Calculated properties

In2Hf2O7 in C2/m by DFT-PBE => average nearest-neighbor distance around Hf (CN = 5) 2.044 Å